First-principles data

Ti4AlSi3 (space group I4/mmm), Ga substituting for Si (next to 2 Al, 2 Si and 8 Ti), 1 in 12 by rev-vdW-DF2 => density of states within about 0.4 eV of the Fermi energy 0.624 states/eV per atom
AlIr (space group R-3m, no. 166), neutral hydrogen interstitial, 32-atom supercell by LAK => density of states within about 0.4 eV of the Fermi energy 0.456 states/eV per atom
TaW3S8 (space group P-6m2, no. 187), antimony-for-sulfur substitution (site 1 of 4), doped with 4.17% antimony by GFN1-xTB (tight binding) => density of states within about 0.4 eV of the Fermi energy 0.336 states/eV per atom
Ga (space group Cmce), Pb substituting for Ga, under +2.4% of biaxial strain in the (100) plane, 3.12% Pb by GGA-PBE => density of states within about 0.4 eV of the Fermi energy 0.272 states/eV per atom
elemental silicon-II (001) surface, 5.3 Å thin film by SCC-DFTB (tight binding) => density of states within about 0.4 eV of the Fermi energy 0.528 states/eV per atom
W2MoN3 (space group P-6m2), neutral N vacancy (next to 3 Mo and 3 W), 24-atom cell by r²SCAN => density of states within about 0.4 eV of the Fermi energy 0.442 states/eV per atom
W2MoSi6 (space group Fmmm, no. 69) by GGA-PBEsol => density of states within about 0.4 eV of the Fermi energy 0.126 states/eV per atom
Hf3As2S3 (space group P-62m, no. 189), neutral arsenic vacancy defect, 24-atom supercell by GGA-PBE => density of states within about 0.4 eV of the Fermi energy 0.226 states/eV per atom
BeGePAs (space group R3m, no. 160), neutral arsenic on the germanium site, 28-atom supercell by DFT-LDA => density of states within about 0.4 eV of the Fermi energy 0.130 states/eV per atom
Si2CGe (space group P3m1), neutral Si vacancy (next to 3 C), 32-atom cell by GGA-PBE (remark: doubtful) => density of states within about 0.4 eV of the Fermi energy 0.146 states/eV per atom
Co2Al5 (space group P6_3/mmc, no. 194), neutral cobalt interstitial, 28-atom supercell by TPSS => density of states within about 0.4 eV of the Fermi energy 0.379 states/eV per atom
fully lithiated graphite (LiC6) by GGA-PBE => density of states within about 0.4 eV of the Fermi energy 0.165 states/eV per atom
GaAl2As3 (space group C2/m) by WC => density of states within about 0.4 eV of the Fermi energy 0.426 states/eV per atom
SrBaNb2O6 (space group P4/mmm, no. 123), fluorine-for-oxygen substitution (site 2 of 2), doped with 16.7% fluorine by GGA-PBE => density of states within about 0.4 eV of the Fermi energy 0.350 states/eV per atom
lanthanum hexaboride (space group Pm-3m, no. 221), neutral lanthanum interstitial, 28-atom supercell by r²SCAN => density of states within about 0.4 eV of the Fermi energy 0.207 states/eV per atom
HfNbCN (space group P-6m2), neutral N interstitial, 32-atom cell by GGA-PBEsol => density of states within about 0.4 eV of the Fermi energy 0.210 states/eV per atom
Sr3Zn4Sb4 (space group C2/m), neutral Zn vacancy, 33-atom cell by GGA-PBEsol => density of states within about 0.4 eV of the Fermi energy 0.326 states/eV per atom
CaF2-type nickel disilicide, copper-for-nickel substitution, site fraction 1/8 by GGA-PBEsol => density of states within about 0.4 eV of the Fermi energy 0.304 states/eV per atom
Sn4S5Te2Se (space group Cm), I substituting for Te, 25% I by r2SCAN+SOC => density of states within about 0.4 eV of the Fermi energy 0.154 states/eV per atom
Y2HfB6 (space group R-3m, no. 166) by GGA-PBE => density of states within about 0.4 eV of the Fermi energy 0.263 states/eV per atom
MoSi2-type Hf2Cu (space group I4/mmm), under -1% of biaxial strain in the (001) plane by GGA-PBEsol => density of states within about 0.4 eV of the Fermi energy 0.578 states/eV per atom
Zr2SSe2Te (space group P3m1, no. 156) by PBE+D3(BJ) => density of states within about 0.4 eV of the Fermi energy 0.469 states/eV per atom
Pt2GeSi (space group Pm, no. 6), indium-for-germanium substitution (site 4 of 4), site fraction 1/8 by GGA-PBEsol (remark: doubtful: the average over energy may be far from the value at the Fermi level itself, and can even change the other way) => density of states within about 0.4 eV of the Fermi energy 0.245 states/eV per atom
Sr2HfNbO6 (space group P2_1/c, no. 14) by RPBE => density of states within about 0.4 eV of the Fermi energy 0.250 states/eV per atom
hexagonal cupric sulfide by GGA-PBE => density of states within about 0.4 eV of the Fermi energy 0.300 states/eV per atom
HfTiN2 (space group P4/mmm, no. 123), carbon-for-nitrogen substitution (next to 2 Hf and 4 Ti), site fraction 1/16 by GGA-PBE => density of states within about 0.4 eV of the Fermi energy 0.394 states/eV per atom
TaNbC2 (space group P-6m2, no. 187), tungsten-for-niobium substitution, site fraction 1/8 by r²SCAN => density of states within about 0.4 eV of the Fermi energy 0.380 states/eV per atom
CuGaS2 (space group Pmn21) by GGA-PBEsol => density of states within about 0.4 eV of the Fermi energy 0.043 states/eV per atom
In3NAsSb (space group Cm, no. 8) by LAK => density of states within about 0.4 eV of the Fermi energy 0.133 states/eV per atom
Li4RhH4 (space group I4/m, no. 87), neutral lithium interstitial, 36-atom supercell by GGA-PBEsol => density of states within about 0.4 eV of the Fermi energy 0.146 states/eV per atom
Fe3GeC (space group Pm-3m, no. 221) by RPBE => density of states within about 0.4 eV of the Fermi energy 0.898 states/eV per atom
Ag3In (space group P-3m1, no. 164), neutral silver vacancy defect (next to 12 Ag), 36-atom supercell by GGA-PBEsol => density of states within about 0.4 eV of the Fermi energy 0.283 states/eV per atom